The (001) surface plane of K₂U₃O₈(IO₃)₄ (P-1, No. 2) (top layer OI (out of O₃I), then 2 O (out of O₃I) and I, from the bulk band edges) was studied in HSE06, where its ionization potential equals 6.57 eV.
The (11-23) surface plane of YAB (YAl₃(BO₃)₄) (top layer 3 O, then B, from the bulk band edges) was studied in r2SCAN, where its ionization potential equals 7.56 eV.
Within r2SCAN, the (100) surface of BaTi2O5 (C2) (ending in O over TiO, from the bulk band edges) is found to have an ionization potential of 6.15 eV.
Within HSE06, the (201) surface plane of SeO₂ (P4₂/mbc, No. 135) (top layer O, then Se, from the bulk band edges) is found to have an ionization potential of 8.38 eV.
Within HSE06, the (0001) surface of BiRuSbO6 (P-31c) (ending in half a plane of Bi over 3 O, from the bulk band edges) is found to have an ionization potential of 5.03 eV.
Within HSE06, the (310) surface plane of La₂CrO₆ (C2/c, No. 15) (top layer O, then 4 O, from the bulk band edges) is found to have an ionization potential of 7.42 eV.
Within HSE06, the (110) surface of HfSiO4 (I41/amd) (ending in 2 O over HfSi, from the bulk band edges) is found to have an ionization potential of 9.43 eV.
Within r2SCAN+rVV10, the (110) surface plane of ordered Mg₀.₂₅Hg₀.₇₅Te (Pmn2₁, No. 31) (top layer MgTe, then HgTe, from the bulk band edges) is found to have an ionization potential of 5.24 eV.